bare Mo(110) surface relative to amorphous SiO2 with 4.1 OH nm⁻², initial uptake of trimethylindium after the inhibitor (dimethylamino)trimethylsilane (100 Pa; a full layer wherever it stays), under 10 Pa of precursor | transition-state theory on optB88-vdW//r²SCAN+rVV10 (no better than guessing on published processes) (remark: r2SCAN+rVV10 missed its lab check on sticking probabilities; first steps on ideal surfaces, not a film's selectivity; one patch of a glass that a learned potential made; the slab has a lower form; this approach missed its lab check on selectivity; uptake on Mo(110) is rough; uptake on SiO2 may be too high) | log10(R_Mo(110)/R_SiO2) for uptake at 150 °C 5.1 | log10(R_Mo(110)/R_SiO2) for uptake at 250 °C 4.4